First-principles data

We ran r2SCAN+rVV10 on tetragonal YZr<sub>2</sub>Ga [P4/mmm] and found that its volume per atom is 22 Å³/atom.
We ran learned potential, on a structure that it relaxed and DFT didn't on rhombohedral Zn<sub>2</sub>Ni<sub>3</sub>SbO<sub>8</sub>(01-12) [R-3m] (slab: large) and found that its E<sub>ads</sub> of OH (MLIP energy and geometry, no DFT relaxation) is 1.44 eV, its E<sub>ads</sub> of OOH (MLIP energy and geometry, no DFT relaxation) is 4.25 eV and its adsorption energy of OH relative to that of OOH from a machine-learned interatomic potential (geometry optimized with the potential, not with DFT) is -2.81 eV.
We ran DFT (r2SCAN) on cubic ScTe [Fm-3m] (no spin) and found that its density ρ is 5.62 g/cc, its atomisation energy per atom is 4.41 eV/atom and its DOS(E<sub>F</sub>) is 0.749 per eV per atom. Experimentally, ScTe (hexagonal, P63/mmc) has a density of 5.65 g/cm³ (298 K).
When tetragonal Al<sub>2</sub>SbAs [I-42d] is calculated with DD-RSH-CAM with spin-orbit coupling, the theoretical E<sub>g</sub> is 1.8 eV.
We ran r2SCAN+U ΔSCF, scaled to measurement on orthorhombic GdCl<sub>3</sub> [Cmcm] and found that its estimated lowest 4f→5d absorption energy of Ce³⁺ is 3.50 eV.
We ran hybrid DFT (HSE06) on Zn2AlO2N [Cmc21] and found that its theoretical smallest valence-to-conduction band separation at the same k-point is 3.31 eV.
When rhombohedral FeCr<sub>8</sub>Mo<sub>7</sub>F<sub>48</sub> [R-3] is calculated with DFT (r2SCAN), the shear modulus μ is 32 GPa and the Young's modulus E is 71 GPa.
When tetragonal Sc<sub>2</sub>SiTe [I4<sub>1</sub>/amd] is calculated with DFT (r2SCAN), the volume per atom is 23 Å³/atom.